Calculated properties

## ZrCoNiZn (space group F-43m)
PET-OMat-S (machine-learned potential) results
V/N: 14.0 A^3/atom

## HfSeH2 (space group R-3m), (0001) plane strained biaxially by -2%
optB88-vdW results
V/N: 12.4 A^3/atom

## NbTiS3Te (space group P3m1)
HSE06+D3(BJ) results
V/N: 19.6 A^3/atom

## Co2AlGe2 (space group P-3m1), (0001) plane strained biaxially by +2%
HSEsol+SOC results
V/N: 13.1 A^3/atom

## CaPb2TeO6 (space group C2/m)
PET-OMat-S (machine-learned potential) results
V/N: 14.8 A^3/atom

## BaZnCd (space group C2/m)
PET-OMat-S (machine-learned potential) results
V/N: 30.2 A^3/atom

## Ta2Ge (space group I4/mcm)
LDA results
V/N: 16.2 A^3/atom

## Y4HfZrN6 (space group C2/m)
HSEsol results
V/N: 13.1 A^3/atom

## GaB4P4Sb (space group I-4)
PET-OMAD-S (machine-learned potential) results
V/N: 14.1 A^3/atom

## CaCdGe (space group P4/nmm)
PBEsol results
V/N: 23.0 A^3/atom

## V5Ni (space group Cmmm), external pressure of 1.5 GPa
PET-OMat-S (machine-learned potential) results
V/N: 12.9 A^3/atom

## NbMoRuC (space group P-6m2)
SCAN+rVV10 results
V/N: 13.2 A^3/atom